formula	symmetry	case	theory	remark	result
Sn3Mg2	No. 166	-	HSE	-	atomic volume 24.6 Å^3/atom
vanadium aluminum carbide MAX phase	-	ε_[1-100] = +1.5%, uniaxial	HSE	without LO-TO splitting	ω_max(Γ) 716 cm⁻¹
Sn3Zr2S4Se6	No. 156	-	rVV10	-	elastic modulus C13 15.30 GPa; elastic modulus C33 36.49 GPa; elastic modulus C44 8.80 GPa; isotropic Poisson ratio (VRH) 0.268
purple gold (AuAl2)	-	(001) biaxial strain, ε = +1.2%	SevenNet-l3i5 (machine-learned potential)	without LO-TO splitting	ω_max(Γ) 238 cm⁻¹